Simulation summary

1. monoclinic Ca6SbAs2I3 (space group C2/m): r2SCAN+rVV10 energy above hull 10 meV/atom, cohesive energy 3.80 eV/atom, density 3.90 g/cm³, formation energy with spin-orbit coupling -1.583 eV/atom